Simulation summary

Within PBE0-D3(BJ) on a saddle from the learned potential OrbMol-v2, the gas-phase oxidative addition TaHCp2 + CH4 → TaH2(CH3)Cp2 (remark: not checked against measurements; DFT didn't confirm this saddle; strong spin-orbit coupling is left out) is found to have a triplet-path TS energy relative to the isolated reactants (electronic, no ZPE) of 312.1 kJ/mol.

Within ωB97M-V on a saddle from the learned potential OrbMol-v2, the gas-phase ligand exchange Nb((CH3)3CN)(N(CH3)2)3 + SiH(CH3)3 → NbH((CH3)3CN)(N(CH3)2)2 + Si(CH3)3(N(CH3)2) (remark: not checked against measurements; DFT didn't confirm this saddle) is found to have a saddle-point electronic energy on the singlet PES relative to the reactant asymptote of 31.5 kJ/mol.

Within ωB97M-V on a saddle from the learned potential OrbMol-v2, the gas-phase ligand exchange HfI4 + Zn(C2H5)2 → Hf(C2H5)I3 + Zn(C2H5)I (remark: not checked against measurements; DFT didn't confirm this saddle) is found to have a saddle-point electronic energy on the singlet PES relative to the reactant asymptote of -41.2 kJ/mol.

Within PW6B95-D3(BJ) on a saddle from the learned potential OrbMol-v2, the gas-phase ligand-exchange reaction In(C2H5)2(CH3) + Zn(C2H5)2 → In(C2H5)3 + Zn(C2H5)(CH3) (remark: not checked against measurements; DFT didn't confirm this saddle) is found to have a saddle-point electronic energy on the singlet PES relative to the reactant asymptote of -35.6 kJ/mol.

the gas-phase ligand exchange IrHF5 + BH3 → IrH2F4 + BH2F was studied in ωB97M-V on a saddle from the learned potential OrbMol-v2 (remark: not checked against measurements; DFT didn't confirm this saddle; strong spin-orbit coupling is left out), where its electronic energy of the doublet transition state relative to the separated reactants equals 24.2 kJ/mol.

Within ωB97M-V on a saddle from the learned potential OrbMol-v2, the gas-phase reaction MoOF4 + Si(OSiH3)3 → MoF4 + Si(O)(OSiH3)3 (second reactant: a molecular model of an E′ centre, which is a threefold Si with an unpaired electron; surface modeled: silica) (remark: not checked against measurements; DFT didn't confirm this saddle) is found to have a transition-state electronic energy relative to the separated reactants (doublet path, step 2 of 2) of 66.6 kJ/mol.

the gas-phase abstraction reaction of Cl atoms with W(CH3)6 to give W(CH2)(CH3)5 and HCl was studied in ωB97M-V on a saddle from the learned potential OrbMol-v2 (remark: not checked against measurements; DFT didn't confirm this saddle), where its electronic energy of the doublet transition state relative to the separated reactants equals -22.5 kJ/mol.

Within r2SCAN-D4 on a saddle from the learned potential OrbMol-v2, the gas-phase abstraction MoCp2Cl2 + H → MoCp2Cl + HCl (remark: not checked against measurements; DFT didn't confirm this saddle) is found to have an electronic energy of the doublet transition state relative to the separated reactants of 10.7 kJ/mol.

the gas-phase ligand exchange Ti(CH3)Cl3 + Al(C2H5)3 → Ti(C2H5)(CH3)Cl2 + Al(C2H5)2Cl was studied in PW6B95-D3(BJ) on a saddle from the learned potential OrbMol-v2 (remark: not checked against measurements; DFT didn't confirm this saddle), where its relative electronic energy of the singlet TS for step 2 of 2 (separated reactants taken as zero) equals -35.1 kJ/mol.

the gas-phase protolysis RhH(CO)4 + HBr → RhBr(CO)4 + H2 was studied in PW6B95-D3(BJ) on a saddle from the learned potential OrbMol-v2 (remark: not checked against measurements; DFT didn't confirm this saddle), where its saddle-point electronic energy on the singlet PES relative to the reactant asymptote equals 117.0 kJ/mol.

the gas-phase oxidative addition Cu(hfac) + NH3 → CuH(hfac)(NH2) (hfac: hexafluoroacetylacetonate) was studied in PBE0-D3(BJ) on a saddle from the learned potential OrbMol-v2 (remark: not checked against measurements; DFT didn't confirm this saddle), where its triplet-path TS energy relative to the isolated reactants (electronic, no ZPE) equals 294.8 kJ/mol.